Computed values

crystal, symmetry, system, method, remark, result
"(101̄0) face of wurtzite-phase ZnO, initially adsorbate-free, following hydrogen uptake of 17.9 atoms/nm²", -, 1.34 nm² surface cell, r2SCAN+rVV10, "a rebuilt layer, which a real surface needn't reach", "HOMO level of the slab's upper half relative to vacuum -6.42 eV; lowest empty level of the top half of the slab, measured from vacuum -3.67 eV"
gaseous TiBr3, -, name: titanium tribromide, B2GP-PLYP-D3(BJ)//ωB97X-D3(BJ), not checked against measurements, adiabatic IP 8.30 eV; vertical electron affinity 1.75 eV; adiabatic EA 2.18 eV; anion VDE 2.61 eV
amorphous Al₂O₃/amorphous InGaZnO₄ heterostructure, -, O atom (bonded to 3 Al at 1.79 to 1.82 Å; 4.4 Å from the defect's centre; 0.8 Å into the amorphous Al2O3 from the interface) at an O vacancy (charge 0; 5.1 Å into the amorphous Al2O3 from the interface) in a stack, HSE06 ΔSCF, atoms' shifts narrowly missed their lab check; one small model of the interface; the band offset between the layers probably has the wrong sign, ΔEB(O 1s) referenced to the average line position inside the a-InGaZnO₄ layer without the defect 0.58 eV
ligand redistribution MoO₂I₂(g) + SiH₂Cl₂(g) → MoO₂ClI(g) + SiH₂ClI(g), -, -, PBE0-D3(BJ)//ωB97X-D3(BJ), not checked against measurements, ΔH‡(298 K) relative to separated reactants on the singlet surface 95.6 kJ/mol
niobium trialuminide, No. 139, H hopping between interstitial positions, RPBE on rescaled r2SCAN geometries, not checked against measurements, migration energy for three-dimensional diffusion excluding zero-point energy 0.95 eV; activation energy for three-dimensional migration including r2SCAN zero-point energy 0.94 eV
isolated neutral F–Tc atom pair, -, "ΔE = E_pair − ΣE_atom, lowest electronic state identified", scalar-relativistic MP2, "not checked against measurements; less sure, as one determinant describes the pair poorly", interaction energy at a separation of 1.6 Å -2.761 eV
otherwise hydrogen-covered silicon (110) face, -, "band of the Si-H stretch of SiH bonded to three Si (one mode per cell) at the reacting site after the step SiH3* → SiH* + H2(g) (at two bonded surface atoms (Ge-SiH3 and Ge-H)), cell area 1.3 nm²", DFT (PBEsol), not checked against measurements; the product may have lower forms, out-of-plane IR intensity per cell 3.7 km/mol
gas-phase EI fragmentation pathway RuO₂Br₂ + e⁻ → RuO₂Br + Br⁺ + 2e⁻, -, -, CCSD(T)//ωB97X-D3(BJ), not checked against measurements; some of this molecule's thresholds have a large triples correction, thermochemical threshold at 0 K 13.59 eV
amorphous In-Ga oxide (In:Ga = 1:1), -, "15 O atoms (those within 4 Å of the defect) at an O vacancy holding one H (charge +1; as H on metal; the missing O was bonded to 1 In and 2 Ga; nearest metals Ga at 1.8 Å, Ga at 2.2 Å, In at 2.5 Å, Ga at 2.8 Å and In at 3.6 Å)", r2SCAN meta-GGA, "not checked against measurements; a learned potential made the glass; without the cell's charged background, about 0.2 eV higher per unit of positive charge", average initial-state O 1s BE shift vs. the same atoms in the defect-free cell 0.01 eV
"ytterbium-doped HfO₂, antipolar orthorhombic phase (Pbca), 12.5% of cation sites doped, 3.12% of oxygen sites vacant as compensation", -, "fully relaxed, single Hf₂₈Yb₄O₆₂ SQS", DFT (PBEsol), not checked against measurements, shortest lattice parameter of the pseudocubic cell 5.031 Å; intermediate pseudo-cubic cell parameter 5.097 Å; largest pseudocubic lattice parameter 5.232 Å
reaction Ni(CH2CHCH)(Cp)* → Ni(Cp)* + CH2CHCH* on Ni(111), -, -, harmonic transition-state theory on optB88-vdW//rev-vdW-DF2, the same calculation in rev-vdW-DF2 missed its lab check on barriers, "log10 of the rate constant of the forward reaction in s⁻¹ at 200 °C 10.8; log10 of the rate constant of the forward reaction in s⁻¹ at 300 °C 11.2; log10 of the rate constant of the forward reaction in s⁻¹ at 400 °C 11.4; log₁₀(k_−1/s⁻¹), reverse step, per site with θ = 1 for each reacting adsorbate, T = 300 °C 11.5"
reaction Ru(acac)2(CO)2* → Ru(acac)2(CO)* + CO* on Ru(0001) precovered with 1.9 acac per nm², -, "1.59 nm² cell, acac: acetylacetonate", RPBE//rev-vdW-DF2, "the saddle has no imaginary mode on a rigid slab; the reactant is unbound in this method, so this means little", "ETS − EIS, with the adsorbed reactant as initial state 0.49 eV"
near-interfacial H_i defect in the a-HfO₂/single-layer MoS₂ heterostructure, -, "at a depth of 4.3 Å in amorphous HfO₂ from interface 1, bonded to 1 Hf + 1 O for q = +1 and to 2 Hf for q = -1", HSE06+D3(BJ), one site in one model; this method missed its lab check, "A_iso(1H) of the atom with the highest spin population, q = 0 1004.9 MHz"
"EtSH adsorbed on fluorinated α-Al2O3(0001), with 15.3 bridging F per nm²", -, "molecular adsorption, coverage 0.73 nm⁻²", HSE06-D3//r2SCAN+rVV10, not checked against measurements, E_ads (negative for stable adsorption) -0.35 eV
the reaction Rh(acac)3* → Rh(CH3C(O)CHC(CH2)O)(acac)2* + H* on Rh(111) precovered with 3.8 NH per nm², -, "1.57 nm² cell, acac: acetylacetonate", optB88-vdW//rev-vdW-DF2, the same calculation in rev-vdW-DF2 missed its lab check on clean surfaces' barriers; any barrier to entering the layer is left out, saddle-point energy with respect to the gaseous reactant -0.94 eV
an adlayer of N(CH3)2 on Mo(111), -, 1.2 nm² cell, RPBE//rev-vdW-DF2, "a forced packing, past saturation", "mean formation energy per adsorbate at 6.7 per nm², referenced to CH₄(g), NH₃(g) and H₂(g) 2.99 eV; mean formation energy per adsorbate at 7.5 per nm², referenced to CH₄(g), NH₃(g) and H₂(g) 3.59 eV"
gas-phase dissociative ionization e⁻ + Mg(OMe)2 → Mg(OMe) + OCH3⁺ (rearranged) + 2 e⁻, -, -, CCSD(T)//ωB97X-D3(BJ), not checked against measurements, thermochemical threshold at 0 K 11.31 eV
indium monoarsenide, -, "Cd_{In} center, using elemental reference phases for the atomic chemical potentials", r2SCAN+rVV10 with HSE06 band edges, not checked against measurements, formation energy for EF in the middle of the band gap 0.97 eV; favored charge state for the Fermi level at the gap center -1 e
transition state 3 in the aqueous-phase Si–N scission of the SiCN model cluster Si(NH₂)₃-NHCH₃ by H₃PO₄, -, "3 further explicit waters, etchant at 1 mol/L, associative path; at this point: Si-O forms", B3LYP-D4/C-PCM, -, Si–N distance to the leaving group 1.931 Å; magnitude of the imaginary vibrational frequency 162 cm⁻¹; length of the forming Si–O bond 2.396 Å; angle between the incoming and leaving groups at the reaction center 75 degrees
copper, No. 225, "Cl atom adsorption on the (111) surface, Cl at the A-type step, bound to 2 step-edge and 1 terrace Cu atoms, unreconstructed vicinal (557) surface, terrace width 12.4 Å, one Cl per 7.6 Å of step length", RPBE on rescaled PBEsol geometries, not checked against measurements, ΔE vs. lowest-energy terrace site -0.30 eV
amorphous SiO₂ bearing 4.1 OH groups per square nanometer, -, "Sn atom (in C8H25N4Sn; bonded to 4 N, and to O of the surface) of reacted Sn(NMe2)4 (turned into C8H25N4Sn (with H from the slab, on O)), adsorbed at a surface density of 0.69 × 10¹⁴ per cm²", PBEsol ΔSCF on r2SCAN+rVV10 geometries, "its lab check passed, but had no case like this; one small patch, and a learned potential made the glass; the surface is metastable, as it has a lower form; its calibration, in a metal, may not carry over; other products may be lower", "Sn 3d5/2 binding energy (referenced to the vacuum level of the adsorbate-free surface, calibrated to one measured line) 491.85 eV"
O atom loss on electron ionization of gas-phase Ge(O)H₂ (giving the loosely bound complex GeH₂⁺ and 2e⁻), -, -, PBE0-D3(BJ)//ωB97X-D3(BJ), not checked against measurements, thermochemical threshold at 0 K 13.24 eV
amorphous indium-zinc oxide (1:1 In:Zn), -, "O atom (bonded to 3 In and 1 Zn; 3.30 Å from the defect) at an O vacancy (charge 0; the missing O was bonded to 2 In and 2 Zn; nearest metals Zn at 1.6 Å, In at 2.0 Å, Zn at 2.1 Å, In at 2.3 Å and Zn at 3.4 Å)", HSE06 on r2SCAN geometries, such values missed their lab check; a learned potential made the glass; it may ionize in a larger cell, NQCC C_Q for ¹⁷O -2.07 MHz
wurtzite AlN, P63mc, "P on Al's site, neutral, 1e20 defects/cm³", PBEsol (partly with r2SCAN force constants) + T-matrix and Boltzmann transport, the same calculation in r2SCAN missed its lab check, 300 K lattice thermal conductivity k⊥c 129 W/(m·K); c-axis lattice thermal conductivity κL at 300 K 113 W/(m·K)
the gas-phase ligand exchange MoF6 + SiH3N(CH3)2 → Mo(N(CH3)2)F5 + SiH3F, -, -, ωB97X-D3(BJ), -, d(Mo-F) for the reacting bond of reactant 1 1.82 Å; first-reactant Mayer bond order for the Mo–F bond that undergoes reaction 0.97; Mo partial charge in the first reactant (Hirshfeld scheme) 1.15 e; d(Si–N) of the reacting bond in the second reactant 1.72 Å; Mayer bond order of the reacting Si-N bond in the second reactant 1.11; q_Hirshfeld(Si) in reactant 2 0.34 e
OH⁻-induced splitting of the Si–N bond of the water-solvated silicon nitride cluster Si(NH₂)F₂-N(SiH₃)₂, -, "explicit solvation by 3 further H2O, 1 mol dm⁻³ etchant, by an associative mechanism", ωB97M-V/C-PCM//B3LYP-D4, this method missed its lab check, "ΔG of the reactant complex vs. separated reactants (25 °C) 33.5 kJ/mol; Gibbs free energy of the first transition state (Si-O bond formation and H transfer) relative to the separated reactants at 25 °C 47.7 kJ/mol; Gibbs free energy at 25 °C of adduct intermediate Int1 referenced to the infinitely separated reactants -55.0 kJ/mol; free energy of the second transition state (2 hydrogen transfers) with respect to the isolated reactants at 25 °C -6.8 kJ/mol; second-intermediate free energy referenced to the free reactants (adduct, 25 °C) -16.7 kJ/mol; ΔG(TS3) vs. separated reactants (Si–O formation, H transfer, 25 °C) 9.7 kJ/mol"
isolated neutral Ba–Ba diatomic system, -, "ΔE = E_pair − ΣE_atom, lowest electronic state identified", scalar-relativistic PBE0, not checked against measurements, interaction energy at a separation of 0.35 Å 10910.3 eV; interaction energy at a separation of 0.4 Å 7526.5 eV; interaction energy at a separation of 0.45 Å 5377.4 eV; interaction energy at a separation of 0.5 Å 3838.7 eV; interaction energy at a separation of 0.6 Å 2099.9 eV; interaction energy at a separation of 0.7 Å 1281.7 eV
SrCu, No. 194, r2SCAN-optimized geometry, PBEsol + Boltzmann transport with a constant mean free path, "not checked against measurements; without dispersion, so weakly bound layers or chains may lie too far apart", "orbital magnetoresistance with the field perpendicular to the current (three-axis average, field × mean free path = 100 T nm) 3.0 %; orbital magnetoresistance with the field perpendicular to the current (three-axis average, field × mean free path = 1000 T nm) 74 %; three-axis-averaged longitudinal orbital magnetoresistance at Bλ = 100 T·nm 1.1 %; three-axis-averaged longitudinal orbital magnetoresistance at Bλ = 1000 T·nm 22 %"
hydroxyl-terminated bixbyite In₂O₃(111) with 3.4 bridging OH groups per square nanometer, -, "surface In atom (bonded to 5 O; 1.5 Å below the adsorbate-free surface's top heavy atom) beside the adsorbed product of the step O-H* + Hf(NMe2)4 → O-Hf(NMe2)3* + HNMe2, adsorbed at a surface density of 0.56 × 10¹⁴ per cm²", r2SCAN+rVV10, the product may have lower forms, smallest bond length d(In–O) 2.09 Å; largest bonded In–O distance 2.28 Å
amorphous InGaZnO₄ with a low mass density of 5.53 g cm⁻³, -, "In atom (with a share of the trapped electrons; neighbours O at 2.12, 2.21, 2.24 and 2.42 Å; nearest metal In at 2.77 Å; 4.03 Å from the defect) at interstitial H (charge -1; as a hydroxyl; nearest metals Zn at 2.4 Å, Zn at 2.4 Å, Ga at 2.5 Å, In at 2.9 Å and Ga at 2.9 Å)", LAK ΔSCF on r2SCAN geometries, "not checked against measurements; a learned potential made the glass; metals trap two of the electrons, and in HSE06 such forms are almost never as stable as charge +1; includes a lasting rearrangement of the glass; without the cell's charged background, about 0.2 eV higher per unit of positive charge", In 3d core-level shift (CLS) from the mean In binding energy in the pristine film -0.24 eV
MgO, Fm-3m, "B on Mg's site next to a vacancy of O, in its lowest form at each charge", r2SCAN meta-GGA, not checked against measurements, "V_rel (q = +1, EF = VBM) 3.4 Å^3; relaxation volume for q = +1, EF at the CBM 13.2 Å^3; (dE_f/dε_∥)_min over orientations, (001) biaxial strain, tension positive, q = +1, EF = E_VBM -53 meV/%; largest (most positive) strain derivative of the formation energy among defect orientations, (001) biaxial tension, charge state +1, Fermi level at the valence band maximum -41 meV/%; strain derivative of the defect formation energy for uniaxial stress along [110] (tensile strain positive), charge state +1, EF at the VBM, minimum over defect orientations -51 meV/%; maximum strain derivative of the defect formation energy over orientations, uniaxial tension along [110], charge state +1, Fermi level at the VBM 12 meV/%"
the gas-phase reaction Sc(NMe2)3 + H2O → Sc(NMe2)2(OH) + HNMe2, -, -, ωB97M(2)//PBE0-D3(BJ), not checked against measurements; a structure keeps a stray imaginary mode, enthalpy change of the reaction at 298 K -75.0 kJ/mol